Calculated properties

Ca1 O5 Si1 Zr1(110) surface (C2/c), O termination above CaSiO, O and O, from the bulk band edges | DFT (r2SCAN) | EA 1.9 eV